Calculated properties

Within r2SCAN meta-GGA, N on As's site in cubic BAs (space group F-43m) (neutral) is found to have a shortest N–B distance around N (×4) of 1.72 angstrom and a spring constant along the N–B axis for each of the 4 nearest B atoms of 2.0 eV/Å².